* I41/amd HfSiO4(101) on Pnnm CaBr2(010): r²SCAN+rVV10 with HSE06 band edges valence-band edge of HfSiO4 above that of CaBr2 -0.98 eV, conduction-band edge of HfSiO4 above that of CaBr2 0.43 eV